Calculated properties

tetragonal CHN (space group I4mm, #107) (P = 4 GPa) was studied in HSE06+D3, where its theoretical band gap equals 7.67 eV.